ZnSnO3 (zinc tin oxide) (R3m) by rev-vdW-DF2 -> atomic volume 12.1 Å^3/atom
BaNaAl8 (Cmmm) by PET-OMAD-S (machine-learned potential) -> atomic volume 22.1 Å^3/atom